Computed values

Compound; System; Functional; Remark; Magnetic moment of the Mn impurity [μ_B]
Mn replacing Ti at the (131) twin boundary of C54-type TiSi₂; 1.37 solute atoms per nm², with a the shortest axis and c the longest; LDA; the functionals differ on the solute's moment; 0.00
Mn substituting for Ni at the Σ9 (221)[1-10] symmetric tilt grain boundary in CsCl-type NiAl; 1.35 solute atoms per nm²; PBEsol; a lower structure may exist; 2.52